Computed values

## KTiIO<sub>6</sub> (P312, trigonal)
r²SCAN results
in-plane (ab) electron effective mass: 0.69 m_e
electron effective mass along the c axis: 6.3 m_e